Computed values

Calculations on Au1 Pd1 in #166 ((10-10) plane strained biaxially by +2.25%, remaining dimensions unchanged) with DFT-r2SCAN yield a density of states within about 0.2 eV of the Fermi energy of 0.585 states/eV per atom and an average Fermi velocity of 5.452 10⁵ m/s. With DFT (LDA), we obtain for Ni1 Si2 Ta1 in #139 a density of states within about 0.2 eV of the Fermi energy of 0.743 states/eV per atom and an average Fermi velocity of 3.026 10⁵ m/s. Calculations on PdNi3 in Pmmm with DFT-PBE yield a density of states within about 0.2 eV of the Fermi energy of 1.601 states/eV per atom, an average Fermi velocity of 2.261 10⁵ m/s, a spin polarization around the Fermi energy of -78.88 % and a largest on-site spin moment of 0.743 Bohr magnetons. Calculations on Ag7 In3 in #156 (+1.6% axial strain in the [0001] direction) with LDA (VWN) yield a density of states within about 0.2 eV of the Fermi energy of 0.342 states/eV per atom. Calculations on Cr1 N4 Nb1 Ta2 in #156 ((11-20) plane strained biaxially by -0.75%) with DFT-PBE yield a density of states within about 0.2 eV of the Fermi energy of 0.336 states/eV per atom, a spin polarization around the Fermi energy of -5.56 %, a largest on-site spin moment of 1.505 Bohr magnetons, an E_strained − E_unstrained of 1.623 meV/atom and a mean biaxial stress (tension positive) of -2.678 GPa. Calculations on Ga4 Mo1 in #71 (with the lattice vectors of CrGa4) with DFT-PBE yield a density of states within about 0.2 eV of the Fermi energy of 0.549 states/eV per atom, a spin polarization around the Fermi energy of -1.20 % and a largest on-site spin moment of 0.499 Bohr magnetons. With DFT-PBE, we obtain for Al1 Ni2 W1 in #225 a density of states within about 0.2 eV of the Fermi energy of 0.669 states/eV per atom, an average Fermi velocity of 3.822 10⁵ m/s, a Voigt–Reuss–Hill shear modulus of 47.60 GPa, an E_VRH of 132.9 GPa, an elastic stiffness constant C11 of 228.5 GPa and an elastic stiffness constant C12 of 203.6 GPa. With DFT-PBEsol, we obtain for As1 Ga4 N2 P1 in #6 a density of states within about 0.2 eV of the Fermi energy of 0.112 states/eV per atom. Calculations on C3 Nb4 V2 in #164 with DFT-PBEsol (remark: doubtful) yield a density of states within about 0.2 eV of the Fermi energy of 0.543 states/eV per atom. With DFT-r2SCAN, we obtain for Cr1 Ga6 La1 Sc1 in #216 (with the lattice vectors of SmLaCrGa6) a density of states within about 0.2 eV of the Fermi energy of 0.402 states/eV per atom, a spin polarization around the Fermi energy of -2.19 % and a largest on-site spin moment of 3.023 Bohr magnetons. Calculations on rock-salt TiN in #225 with RPBE yield a density of states within about 0.2 eV of the Fermi energy of 0.438 states/eV per atom and an average Fermi velocity of 6.869 10⁵ m/s. With MS2, we obtain for NiAs-type TiAs ((0001) plane strained biaxially by +0.8%) a density of states within about 0.2 eV of the Fermi energy of 0.742 states/eV per atom, an average Fermi velocity of 3.201 10⁵ m/s, an E_strained − E_unstrained of 0.978 meV/atom and a mean biaxial stress (tension positive) of 1.183 GPa. With DFT-PBEsol, we obtain for SrTiPt2Ga2 in Imm2 (at 2 GPa) a density of states within about 0.2 eV of the Fermi energy of 0.663 states/eV per atom. Calculations on Hf1 O6 Ru1 Sr2 in #87 ((100) plane strained biaxially by +2%) with LAK yield a density of states within about 0.2 eV of the Fermi energy of 0.136 states/eV per atom, a spin polarization around the Fermi energy of -100 % and a largest on-site spin moment of 1.483 Bohr magnetons. With revTPSS, we obtain for Al1 Ga1 N1 Sb1 in #6 a density of states within about 0.2 eV of the Fermi energy of 0.231 states/eV per atom. Calculations on In1 Pb1 Te1 in #166 (pressure: 6 GPa) with DFT (LDA) (remark: doubtful: it relaxed to a cell whose proportions differ from the given one's by over 8%) yield a density of states within about 0.2 eV of the Fermi energy of 0.137 states/eV per atom. With DFT-PBE, we obtain for a 2D slab of Nb1 S2 Se2 Sn1 a density of states within about 0.2 eV of the Fermi energy of 0.414 states/eV per atom. Calculations on rutile MoO2 in P42/mnm (at 5 GPa, started as P-421m) with DFT-PBE yield a density of states within about 0.2 eV of the Fermi energy of 0.322 states/eV per atom, a spin polarization around the Fermi energy of 58.60 %, a largest on-site spin moment of 1.121 Bohr magnetons and a relative enthalpy ΔH (vs. rutile phase) of 0.000 meV/atom. Calculations on a 2D slab of Mo1 Te4 V1 with DFT-PBE (remark: doubtful) yield a density of states within about 0.2 eV of the Fermi energy of 0.703 states/eV per atom. Calculations on a 2D slab of Sn1 Te4 Zr1 (biaxially strained in plane by +1%) with PBE+rVV10L yield a density of states within about 0.2 eV of the Fermi energy of 0.359 states/eV per atom. With revPBE, we obtain for Cd1 Mg2 Pb1 in #25 ((100) plane strained biaxially by -3%) (remark: doubtful: the k-mesh, or the interpolation on it, may be too coarse) a density of states within about 0.2 eV of the Fermi energy of 0.399 states/eV per atom and an average Fermi velocity of 9.376 10⁵ m/s. With TPSS, we obtain for LiPtInGa in F-43m a density of states within about 0.2 eV of the Fermi energy of 0.229 states/eV per atom and an average Fermi velocity of 10.96 10⁵ m/s. With revPBE, we obtain for Mo2 Nb1 Ti1 in #10 a density of states within about 0.2 eV of the Fermi energy of 1.135 states/eV per atom and an average Fermi velocity of 3.938 10⁵ m/s. With optB88-vdW, we obtain for Cu4 Fe1 in #166 a density of states within about 0.2 eV of the Fermi energy of 0.507 states/eV per atom, a spin polarization around the Fermi energy of -36.98 % and a largest on-site spin moment of 2.518 Bohr magnetons. Calculations on Ga2 Y1 in #191 with DFT-r2SCAN yield a density of states within about 0.2 eV of the Fermi energy of 0.354 states/eV per atom and an average Fermi velocity of 6.870 10⁵ m/s. Calculations on N1 Nb1 in #225 (with the lattice vectors of HfN) with DFT-PBEsol yield a density of states within about 0.2 eV of the Fermi energy of 0.547 states/eV per atom. With DFT-PBE, we obtain for a 2D slab of Al1 Ga1 Mn1 S4 (+1.5% in-plane uniaxial strain perpendicular to the shortest lattice vector) a density of states within about 0.2 eV of the Fermi energy of 0.246 states/eV per atom, a spin polarization around the Fermi energy of 22.54 %, a largest on-site spin moment of 3.892 Bohr magnetons, an E_strained − E_unstrained of 0.712 meV/atom and a uniaxial stress (tension positive) of 1.141 N/m. Calculations on WMo3N4 in P-6m2 (-4.5% uniaxial strain along [0001], other dimensions held) with DFT (LDA) yield a density of states within about 0.2 eV of the Fermi energy of 0.348 states/eV per atom, an E_strained − E_unstrained of 57.05 meV/atom and a uniaxial stress σ (positive in tension) of -43.51 GPa. Calculations on C15 NbCr2 in Fd-3m (+2.4% biaxial strain in the (001) plane, other dimensions held) with DFT-PBEsol yield a density of states within about 0.2 eV of the Fermi energy of 1.111 states/eV per atom, an E_strained − E_unstrained of 24.16 meV/atom and a mean biaxial stress (tension positive) of 11.41 GPa. With PW91, we obtain for hcp Cu a density of states within about 0.2 eV of the Fermi energy of 0.301 states/eV per atom and an average Fermi velocity of 10.63 10⁵ m/s. With DFT (LDA), we obtain for Co1 Fe2 Ni2 Pd3 in #47 ((100) plane strained biaxially by -1.5%) (remark: doubtful) a density of states within about 0.2 eV of the Fermi energy of 0.721 states/eV per atom. With DFT (LDA), we obtain for Ag1 Cr1 Se1 Te1 in #160 (pressure: 4 GPa) a density of states within about 0.2 eV of the Fermi energy of 0.451 states/eV per atom, an average Fermi velocity of 3.045 10⁵ m/s, a spin polarization around the Fermi energy of 46.49 % and a largest on-site spin moment of 2.643 Bohr magnetons.